Simulation summary

compound & space group & case & theory & remark & ΔE_f [eV] \\
\hline
Ti₂Pt₉In & P4/mmm & neutral Vac_Pt center (site 2 of 4), 24 atoms per supercell, pure elements as reference & r2SCAN+SOC & - & 1.97 \\
ordered GaP₀.₂₅As₀.₇₅ & P4̄m2 & neutral P_As center (site 2 of 2), 32 atoms per supercell, pure elements as reference & DFT-r2SCAN & - & -0.10 \\
In3AlP2As2 & C2 & neutral In interstitial, 32-atom cell, from the pure elements & r2SCAN+D3(BJ)-ATM & doubtful & 3.99 \\
MgPb3S3Se & P1 & neutral Pb vacancy (site 1 of 3), 32-atom cell, from the pure elements & r2SCAN+rVV10 & - & 2.45 \\
Cs₂Hg₃Se₄ & C2/m & neutral Csᵢ center, 36 atoms per supercell, pure elements as reference & DFT-PBEsol & - & 0.11 \\
Zr₂GaN & R3m & neutral Vac_N center, 28 atoms per supercell, pure elements as reference & r2SCAN-L & doubtful: it includes the strain energy of another functional's geometry & 4.60 \\
BaRhO₆I & P312 & neutral Rhᵢ center, 27 atoms per supercell, pure elements as reference & DFT-PBEsol & - & 2.86 \\
BaSn₄Sb₂ & R3̄m & neutral Vac_Sn center (10-fold site), 28 atoms per supercell, pure elements as reference & PET-OMat-S (machine-learned potential) & - & -0.03 \\
Ta2Fe3Sn & P63/mmc & neutral Ta vacancy, 36-atom cell, from the pure elements & SevenNet-0 (machine-learned potential) & - & 1.74 \\
KTl & Cmce & neutral K vacancy (next to 4 K and 6 Tl), 24-atom cell, Tl-rich & DFT-PBEsol & - & 0.77 \\
Sn₄Ge₃Si₅ & Pmm2 & neutral Ge_Sn center (site 2 of 4), 24 atoms per supercell, pure elements as reference & DFT-HSE06 & doubtful: it includes the strain energy of another functional's geometry & -0.24 \\
Co₅NiSe₈ & I4̄m2 & neutral Vac_Co center (6-fold site), 28 atoms per supercell, pure elements as reference & DFT-HSE06 & doubtful: it includes the strain energy of another functional's geometry & 1.80 \\
W₂RhAl₅ & P4/mmm & neutral Al_Rh center, 32 atoms per supercell, pure elements as reference & DFT-r2SCAN & doubtful & -0.98 \\
WTiMo2S8 & Pmm2 & neutral S vacancy (next to 2 Mo and 1 W), 24-atom cell, from the pure elements & rVV10 & - & 3.28 \\
TaW₅ & C2/m & neutral Ta_W center (site 1 of 3), tantalum-rich, 36 atoms/cell & DFT-r2SCAN & - & -0.42 \\
PtPd₄Se₈ & R3̄m & neutral Vac_Pt center, 52 atoms per supercell, pure elements as reference & DFT (LDA) & doubtful: it includes the strain energy of another functional's geometry & 0.04 \\
WMoRu4Ir2 & Amm2 & neutral Mo vacancy, 32-atom cell, from the pure elements & r2SCAN+rVV10+SOC & doubtful: it includes the strain energy of another functional's geometry & 4.24 \\
orthorhombic TlBr & - & neutral Vac_Br center, bromine-rich, 24 atoms/cell & SCAN & doubtful: it includes the strain energy of another functional's geometry & 3.09 \\
Sr3PtSn3 & P-1 & neutral Sr vacancy (15-fold site), 28-atom cell, from the pure elements & optB88-vdW & doubtful: it includes the strain energy of another functional's geometry & 3.23 \\
CaLa2Zn3 & P4/mmm & neutral Zn-on-La antisite, 24-atom cell, from the pure elements & r2SCAN+SOC & doubtful: it includes the strain energy of another functional's geometry & 0.93 \\
Ti3Pt2Ga & P4/mmm & neutral Ga-on-Pt antisite, 24-atom cell, from the pure elements & DFT-r2SCAN & - & 0.83 \\
Y₂ScGaN & P4/mmm & neutral Vac_Ga center, 30 atoms per supercell, pure elements as reference & r2SCAN+D3(BJ) & - & 3.70 \\
FeCo₃Si₄ & R3 & neutral Si_Fe center, 32 atoms per supercell, pure elements as reference & DFT-PBEsol & - & 2.31 \\
Sn₃PtS₅Te₃ & Cm & neutral Vac_Sn center (site 3 of 3), 24 atoms per supercell, pure elements as reference & r2SCAN+D3(BJ) & doubtful: it includes the strain energy of another functional's geometry & 1.90 \\
ScMnRh6 & Pmmm & neutral O interstitial, 32-atom cell, from the pure elements & DFT-PBEsol & - & -1.21 \\
Mg₃Cd₂HgTe₆ & P3m1 & neutral Vac_Hg center, 48 atoms per supercell, pure elements as reference & DFT-PBEsol & - & 1.93 \\
Nb₄VC₂N₃ & P3m1 & neutral Va_C center (next to 3 Nb and 3 V), 40 atoms per supercell, pure elements as reference & GAM & doubtful: it includes the strain energy of another functional's geometry & 0.60 \\
La₂ZnGa₂ & C2/m & neutral Vac_Ga center (9-fold site), 30 atoms per supercell, pure elements as reference & DFT-r2SCAN & - & 2.19 \\
NbRhP & Pnma & neutral Vac_P center, 24 atoms per supercell, pure elements as reference & optPBE-vdW & doubtful: it includes the strain energy of another functional's geometry & 2.41 \\
Zr3Pd4Sb4 & I-42m & neutral Zr vacancy (site 2 of 2), 33-atom cell, from the pure elements & DFT-PBEsol & - & 3.77 \\
TiTaSi & P31m & neutral Ta_Ti center, 27 atoms per supercell, pure elements as reference & DFT (LDA) & doubtful: it includes the strain energy of another functional's geometry & 0.66 \\
YZr2Ga9 & P4/mmm & neutral C interstitial, 24-atom cell, from the pure elements & DFT-r2SCAN & - & 1.88 \\